Calculated properties

At the rev-vdW-DF2//r²SCAN+rVV10 level, the etch step F2(g) → F (on a further Ge and a further Si) + F (on a further Si), with the surface's Ge-Si parted (the first reaction of F2 near the Si-Ge back bond of (*Ge)SiF3; once the site has reacted with 2 F2; Ge in place of three of the site's Si neighbours) on Si(100)(2×1)-F, one F atop each dimer atom (surface unit cell of 1.18 nm²) (remark: r2SCAN+rVV10 missed its lab check on barriers; a lower path may exist; another bond may react more easily; the saddle may be that of another motion) shows an E(TS) − E(adsorbed state) of 0.16 eV, a relative energy of the transition state, with the separated reactants as zero of 0.06 eV, a barrier height for the reverse reaction of 5.75 eV and an effective barrier, defined as the largest rise from any state to a later state of 0.16 eV.
At the RPBE//r²SCAN+rVV10 level, the reaction PH2* → PH* + H* (decomposition of an adsorbed fragment; the group's H moves to a surface C atom that is bonded to its site) at two bonded surface atoms (Si-PH2 and bare C) on otherwise H-passivated 4H-SiC(112̄0) (surface cell area 1.07 nm²) (remark: r2SCAN+rVV10 missed its lab check on barriers) shows an energy barrier of 0.95 eV and a reverse activation barrier E_a(rev) of 1.72 eV.